Within r²SCAN+rVV10, a free-standing (001) slab of monoclinic (P21/c) HfO2 with 6 cation layers (2×1 cell, bare, doped with 2 N for O and 1 O vacancy per 53 Å² cell, dopants in the outermost cation layer) (remark: not checked against measurements) is found to have a N solution energy E_sol (NH3 as source, H2O as by-product) of 2.691 eV per N and a doping-induced change in the vacuum level difference (dopant-side surface minus opposite surface) of -0.08 eV.